Calculated properties

| formula | symmetry | case | method | theoretical min. direct gap [eV] |
|---|---|---|---|---|
| Bi2TeO6 | Aea2 | biaxial ε∥ = +1.5%, (001) plane | HSE06 hybrid DFT | 2.695 |
| SrYAuS3 | C2/m | - | revM11 | 5.825 |